When defect complex V_O + 2 F near the heterointerface of an amorphous Al₂O₃ film on amorphous In₃GaZn₂O₈ (2.6 Å into the amorphous In3GaZn2O8 from interface 1) is calculated with DFT (r2SCAN) (remark: one site in one model; the defect moves or rebonds away from this site; a lower structure may be missing; not checked against measurements), the binding energy (positive if bound) relative to 2 separate atoms of interstitial F 5.9 Å into the amorphous In3GaZn2O8 (Fermi level at the VBM of amorphous In3GaZn2O8) is 1.93 eV, the binding energy (positive if bound) relative to 2 separate atoms of interstitial F 5.9 Å into the amorphous In3GaZn2O8 (Fermi level at mid-gap of amorphous In3GaZn2O8) is 1.93 eV and the binding energy (positive if bound) relative to 2 separate atoms of interstitial F 5.9 Å into the amorphous In3GaZn2O8 (Fermi level at the CBM of amorphous In3GaZn2O8) is 1.93 eV.